| Crystal | Symmetry | Theory | Cell volume per atom [Å³/atom] |
|---|---|---|---|
| La$_2$Pt$_9$Ga | Cmmm | r2SCAN | 19 |
| AcMn$_2$H$_6$ | P6/mmm | r2SCAN | 10 |
| AgSnTe$_3$ | C2/m | r2SCAN+rVV10 | 32 |
| Y2Sc2Si2C | I4/mmm | r2SCAN | 21 |